First-principles data

| compound | space group | case | method | remark | ²⁹Si Fermi contact term [MHz] | anisotropic HF interaction constant b for ²⁹Si (defined by A∥ = a + 2b) [MHz] |
|---|---|---|---|---|---|---|
| 4H-carborundum | - | C-site S complexed with Si-site B, 4H polytype, charge 0, spin 1/2, on the hexagonal site of C and the hexagonal site of Si, about Cs symmetry, nucleus: Si with 4 C at 1.88 to 1.89 Å, 5.65 Å from the atom with the most spin | HSE06 | the cell is far too small for this state; sensitive to the k-mesh; rough, as it's sensitive to the k-mesh; the isotropic part lacks core polarization | -28.1 | -0.80 |
| diamond cubic elemental silicon | Fd-3m | interstitial Na atom complexed with substitutional Pt, charge 0, spin 1/2, about C1 symmetry, nucleus: Si with 4 Si at 2.35 to 2.50 Å and 1 Na at 2.74 Å, 3.89 Å from the atom with the most spin | r2SCAN on HSE06 geometries | the ground state is unsure; the isotropic part lacks core polarization | -29.4 | -3.72 |
| β-trisilicon tetranitride | P6_3/m | Si-site Ti complexed with Si-site P, charge 0, spin 1/2, about C1 symmetry, nucleus: Si with 4 N at 1.68 to 1.76 Å, 2.99 Å from the atom with the most spin | PBEsol on HSE06 geometries | the isotropic part lacks core polarization | -15.8 | 0.75 |
| alpha-quartz SiO2 | P3221 | Re on Si's site, charge +1, spin 1, about C2 symmetry, nucleus: Si with 4 O at 1.60 to 1.66 Å, 3.21 Å from the atom with the most spin, mean of 2 alike | PBEsol on HSE06 geometries | the isotropic part lacks core polarization | -13.9 | -1.33 |
| Si2N2O | Cmc21 | N on O's site next to N on O's site, charge +1, spin 1/2, about Cs symmetry, nucleus: Si with 1 O at 1.62 Å and 3 N at 1.72 to 1.75 Å, 5.59 Å from the atom with the most spin, mean of 2 alike | HSE06 | the isotropic part lacks core polarization | -1.61 | -0.20 |